Computed values

r2SCAN gives a neutral missing scandium atom (site 2 of 3) in scandium selenide Sc2Se3 [R-3, no. 148] (40-atom supercell) a mean radial displacement of the defect's first coordination shell (positive outward) of 0.065 Å and a maximum host-atom displacement Δr_max of 0.073 Å.

HSE06 predicts that bismuth incorporated on the phosphorus sublattice in rhodium phosphide Rh3P2 [C222, no. 21] (site fraction 1/12) has a substitution energy of 1.76 eV.

LDA gives Sr2SnI6 [C2/m] an effective mass of electrons of 0.67 m_0.

SevenNet-l3i5 (machine-learned potential) gives the (10-10) surface of Mg1 Pb2 S2 Se1 [P-3m1, no. 164] (d_slab = 14.0 Å) a surface energy σ of 0.30 J m⁻².